DFT results

Crystal, Symmetry, Method, Result
Mg2SrBaSi2, P4mm, r²SCAN, DOS near EF (about ±0.2 eV) 0.068 states/eV per atom
Fe5Co3, Pmm2, r²SCAN, DOS near EF (about ±0.2 eV) 0.673 states/eV per atom; spin polarization ratio near the Fermi energy -61.95 %; maximum local spin moment 2.911 μB